DFT results

Within r²SCAN+D3(BJ)-ATM, Hf-site Zr in HfTiInAl intermetallic [No. 99] (sublattice concentration 1/8) is found to have a density of states within about 0.4 eV of the Fermi level of 0.689 states/eV per atom. A neutral Br vacancy defect in potassium iridium bromide K<sub>2</sub>IrBr<sub>6</sub> [No. 225] (36-atom supercell) was studied in HSE, where its density of states within about 0.4 eV of the Fermi level equals 0.687 states/eV per atom. Within HSE, NbWCN [No. 8] is found to have a density of states within about 0.4 eV of the Fermi level of 0.110 states/eV per atom. Neutral antisite Al on the La sublattice (site 1 of 5) in La<sub>14</sub>YAl intermetallic [No. 123] (32-atom supercell) was studied in HSE12s, where its density of states within about 0.4 eV of the Fermi level equals 1.202 states/eV per atom. Within r²SCAN, the titanium niobium arsenide TiNb<sub>2</sub>As [No. 82] is found to have a density of states within about 0.4 eV of the Fermi level of 0.747 states/eV per atom. Within HISS, a neutral La vacancy defect (next to 3 As and 3 Sb) in La<sub>6</sub>Sb<sub>3</sub>As<sub>2</sub>Te [No. 12] (36-atom supercell) is found to have a density of states within about 0.4 eV of the Fermi level of 0.121 states/eV per atom. Within DFT-LDA, Mg14YSn [Amm2] is found to have a density of states within about 0.4 eV of the Fermi level of 0.408 states/eV per atom. Within BEEF-vdW, the chromium boride Cr<sub>3</sub>B<sub>4</sub> [No. 71] is found to have a density of states within about 0.4 eV of the Fermi level of 0.670 states/eV per atom. Y substituting for Sr in SrPtPd2As [C2/m] (1 in 6) was studied in r²SCAN+SOC, where its density of states within about 0.4 eV of the Fermi level equals 0.442 states/eV per atom. Within mBEEF, the tantalum tin platinum selenide TaSn<sub>2</sub>PtSe<sub>8</sub> [No. 156] is found to have a density of states within about 0.4 eV of the Fermi level of 0.188 states/eV per atom. Within r²SCAN, Ta-site Hf in TaNi<sub>5</sub> intermetallic [No. 65] (sublattice concentration 1/6) is found to have a density of states within about 0.4 eV of the Fermi level of 0.904 states/eV per atom. Within GGA-PBEsol, Al substituting for Zn (site 1 of 3) in MgLa2Pt3Zn4 [C222] (1 in 12) is found to have a density of states within about 0.4 eV of the Fermi level of 0.539 states/eV per atom. Ba-site La (9-fold site) in Ba<sub>2</sub>CaAu intermetallic [No. 99] (sublattice concentration 1/16) was studied in r²SCAN+SOC, where its density of states within about 0.4 eV of the Fermi level equals 0.972 states/eV per atom. YRhGa intermetallic [No. 62] was studied in DFT-LDA, where its density of states within about 0.4 eV of the Fermi level equals 0.613 states/eV per atom. Within HSE12s, the molybdenum arsenide Mo<sub>3</sub>As [No. 223] is found to have a density of states within about 0.4 eV of the Fermi level of 0.445 states/eV per atom. Within HSE, a neutral Cu-on-Mg antisite in Mg3Y3AgCuZn [P-6] (27-atom cell) is found to have a density of states within about 0.4 eV of the Fermi level of 0.673 states/eV per atom.